Simulation summary

Compound	Symmetry	Case	Method	Remark	Result
amorphous HfO₂ film on a monolayer of WSe₂	-	W atom (bonded to 5 Se at 2.50 to 2.52 Å; 2.6 Å from the defect's centre; 3.1 Å into the monolayer WSe2 from the other interface) at a Se vacancy (charge -1; spin moment 1 μB; 1.6 Å into the monolayer WSe2 from the interface) in a stack	PBEsol ΔSCF on HSE06+D3(BJ) geometries	atoms' shifts narrowly missed their lab check; one small model of the interface	initial-state part of the W 4f shift (relative to the mean line inside the monolayer WSe2 without the defect) -0.65 eV; final-state (screening) part of the W 4f shift (relative to the mean line inside the monolayer WSe2 without the defect) -0.03 eV
cubic KTaO₃ (potassium tantalum oxide)	#221	cubic perovskite, uniaxial tension along [111], lateral stresses relaxed	DFT-r2SCAN	run without spin, though a magnetic state lies lower at the highest stress; past the first instability in r2SCAN	true tensile stress (at 45% tensile strain) 76.2 GPa; true tensile stress (at 47.5% tensile strain) 76.7 GPa; true tensile stress (at 50% tensile strain) 76.9 GPa; true tensile stress (at 52.5% tensile strain) 76.6 GPa; true tensile stress (at 55% tensile strain) 75.8 GPa; true tensile stress (at 57.5% tensile strain) 75.2 GPa
a-InGaO (In:Ga = 1:2)	-	O atom (neighbours Ga at 1.86 Å (which has 4 O), In at 2.09 Å (5 O), In at 2.18 Å (4 O); 2.62 Å from the defect) at an O vacancy holding one H (charge -1; as H on metal; the missing O was bonded to 2 In and 1 Ga; nearest metals In at 1.6 Å, Ga at 1.8 Å, In at 2.5 Å, Ga at 3.1 Å and Ga at 3.3 Å)	DFT-r2SCAN	not checked against measurements; a learned potential made the glass; metals trap two of the electrons, and in HSE06 such forms are almost never as stable as charge +1; without the cell's charged background, about 0.2 eV higher per unit of positive charge; with the core hole its sign may differ	initial-state O 1s binding-energy shift (relative to its element's mean in the defect-free film) -0.55 eV; initial-state O 1s binding-energy shift (relative to the same atom without the defect) -0.51 eV
amorphous sp²-bonded BN	-	reaction B-N + H2S → B-SH + H-N of one molecule with one B-N bond, at one 1.42 Å bond picked as typical, with the attacked B bonded to 3 N, and the leaving N to 3 B at angles of 102° and 115° to the bond, in the product	r²SCAN+rVV10	the glass is a bond-switching model; the attacked bond doesn't fully break	distance from the attacked B to the leaving N 1.56 Å; distance from the attacked B to the molecule's S 2.00 Å; distance from the molecule's S to the transferred H 2.61 Å; distance from the leaving N to the transferred H 1.03 Å
a-InZnO (In:Zn = 1:5)	-	Zn atom (bonded to 4 O; 3.61 Å from the defect) at interstitial H (charge -1; as a hydroxyl; nearest metals Zn at 2.5 Å, Zn at 2.6 Å, Zn at 2.6 Å, Zn at 2.7 Å and In at 2.7 Å)	HSE06 on r²SCAN geometries	such values missed their lab check; a learned potential made the glass; it may ionize in a larger cell; metals trap two of the electrons, and in HSE06 such forms are almost never as stable as charge +1; includes a lasting rearrangement of the glass	quadrupole coupling C_Q of ⁶⁷Zn 17.4 MHz
alpha-quartz SiO₂	-	vacancy–H defect pair (V_O–Hᵢ), net spin moment: 1 μB for charge 0, 0 μB for charge -1, metastable defect configuration for charge 0	DFT-r2SCAN	one charge is never the lowest (negative U); one vibration describes it poorly; such barriers missed their lab check, and real ones can be far lower	classical capture barrier from the configuration-coordinate curves (electron capture at charge 0) 0.08 eV; Marcus capture barrier (electron capture at charge 0) 0.00 eV
single Ca atom on Se-deficient freestanding monolayer 1H-WSe₂, one Se atom removed from the top surface	-	landing site for approach from below	r²SCAN+rVV10	-	Bader charge of Ca 1.46 e; Hirshfeld moment of Ca 0.00 μB; net spin moment 0.0 μB; shortest Ca-Se distance 2.69 Å; shortest Ca-W distance 3.51 Å
gas-phase dissociative ionization e⁻ + S(OtBu)2 → S(OtBu)⁺ (as loosely held pieces) + OtBu + 2 e⁻	-	-	PBE0-D3(BJ)//ωB97X-D3(BJ)	not checked against measurements	thermochemical threshold energy at 0 K 10.43 eV
VC	Fm-3m	B trapped at a vacancy of C, B next to 6 V	DFT-r2SCAN	not checked against measurements; run without spin, though r2SCAN would give the crystal moments	binding energy of interstitial B to the vacancy (positive if they attract, without zero-point energy) 1.00 eV; binding energy of interstitial B to the vacancy (positive if they attract, with zero-point energy) 1.00 eV
elementary step CHCCHCHO* + * → CHCCHCO* + H* on Rh(100)	-	-	harmonic transition-state theory on r²SCAN+rVV10//rev-vdW-DF2	the same calculation in rev-vdW-DF2 missed its lab check on barriers	log10 of the forward rate constant in s⁻¹ (200 °C) 7.2; log10 of the forward rate constant in s⁻¹ (300 °C) 8.3; log10 of the forward rate constant in s⁻¹ (400 °C) 9.2; log10 of the backward rate constant in s⁻¹ (300 °C, per site at unit coverages) 6.4
cubic W	#229	Si impurity on the (110) surface, surface: vicinal (5 4 1̄) (no reconstruction), step-edge direction: [11̄1], terrace width: 11.6 Å, coverage: 1 Si per 8.2 Å of step, reference: Si substituted for top-layer W at mid-terrace	r²SCAN+rVV10 on rescaled PBEsol geometries	not checked against measurements	site energy (in place of a step-edge W atom) -0.48 eV; site energy (in place of a top-layer W atom at the step's foot) 1.17 eV; site energy (attached to the step as an adatom, with the extra W atom at the bulk's energy) -0.37 eV; site energy (as an adatom on the terrace, with the extra W atom at the bulk's energy) 0.28 eV
SF6 adsorbed on bare Si0.5Ge0.5(100), with buckled dimers (p(2×2))	-	coverage 0.82 per nm², reacted: split into SF3 (on Ge), F (on Ge) and 2 × F (on Si), 3 S-F bonds opened	r²SCAN+rVV10	this method missed its lab check; one random arrangement of the alloy; other products may be lower	reactive adsorption energy from the gas (negative if exothermic) -7.37 eV
diffusion of the pair of substitutional S and a vacancy on Al sites along the Σ5 (310)[001] symmetric tilt grain boundary in CsCl-type RhAl	-	-	DFT-r2SCAN	not checked against measurements	migration barrier (along [001]) 1.65 eV; migration barrier (along [1-30]) 4.42 eV; migration barrier in the easiest direction minus the bulk's -0.46 eV; migration barrier in the easiest direction minus the bulk's, plus the segregation energy -3.06 eV
amorphous In-Ga-Zn oxide (In:Ga:Zn = 1:4:1)	-	O atom (bonded to 3 Ga; 2.82 Å from the defect) at an O vacancy with one H 2.6 Å away (charge -1; as H on metal; the missing O was bonded to 1 In and 2 Ga; the metals nearest to the vacant site are Ga at 1.4 Å, In at 1.9 Å, Ga at 2.1 Å, Zn at 3.1 Å and Ga at 3.4 Å)	DFT-r2SCAN	such values missed their lab check; a learned potential made the glass; metals trap two of the electrons, and in HSE06 such forms are almost never as stable as charge +1	quadrupole coupling C_Q of ¹⁷O 4.77 MHz; field-gradient asymmetry η 0.77
amorphous InGaZnO₄ generated with a cooling rate of 3 K/ps	-	O atom (neighbours Ga at 1.83 Å (which has 4 O), Zn at 1.97 Å (5 O), In at 2.15 Å (5 O)), quenched sample no. 6, free of defects, convolved with a 1 eV broadening function, energies calibrated on the observed peak of ZnO	r²SCAN with a full core hole	such values missed their lab check; a learned potential made the glass	onset of the O K-edge absorption (where the cross-section reaches 0.25 Mb) 532.02 eV; centroid of the O K-edge absorption (over 528 to 548 eV) 538.50 eV; peak energy of the O K-edge absorption (1st of 2 peaks) 535.3 eV; peak energy of the O K-edge absorption (2nd of 2 peaks) 543.0 eV
one nitrogen atom introduced into the amorphous Ru₇₂B₂₈ structure	-	single cell, most stable site, neighbours Ru 1.98, 1.99, 2.02, 2.03, 2.05 Å, no ZPE	RPBE on rescaled r²SCAN geometries	not checked against measurements; a most stable site has a host atom moved to another place, and a lower one may have been missed; a learned potential made the glass	solution energy at the most stable site (per atom, from N2 gas) 0.71 eV